DFT results

* La4SnSe3 (space group I4/mmm, No. 139): DFT-HSE06 (remark: doubtful: it includes the strain energy of another functional's geometry) formation energy per atom -1.92 eV per atom
* Rh2PbAs (space group Pmc21): DFT-PBEsol formation energy per atom -0.25 eV per atom
* NaLiCuF6 (space group P-31c, No. 163): DFT-r2SCAN (remark: doubtful: it includes the strain energy of another functional's geometry) formation energy per atom -2.14 eV per atom
* AlZr5C6 (space group C2/m, No. 12): DFT-HSE06 (remark: doubtful: it includes the strain energy of another functional's geometry) formation energy per atom -0.64 eV per atom
* Au2NiSn (space group R3m): DFT-r2SCAN formation energy per atom 0.05 eV per atom
* Ba2HfO4 (space group I4/mmm, No. 139): SevenNet-0 (machine-learned potential) formation energy per atom -3.20 eV per atom
* Mg2Sc2Ta (space group I4/mmm, No. 139): PET-MAD-S 1.6 (machine-learned potential) formation energy per atom 0.02 eV per atom
* InAl3N2As2 (space group Cmm2, No. 35): DFT-r2SCAN (remark: doubtful: it relaxed to a cell whose proportions differ from the given one's by over 8%) formation energy per atom -0.57 eV per atom
* Mg2PbZnTe4 (space group Pm, No. 6): PET-OMAD-S (machine-learned potential) formation energy per atom -0.50 eV per atom
* K2TeO2F4 (space group I4/m, No. 87): DFT-r2SCAN formation energy per atom -2.27 eV per atom
* Mg3IrO6 (space group R-3): revTPSS formation energy per atom -1.82 eV per atom
* RuCoNiAl3 (space group P-3m1, No. 164), ordering with P-3m1 symmetry, 100% of pairs unlike: SevenNet-l3i5 (machine-learned potential) formation energy per atom -0.69 eV per atom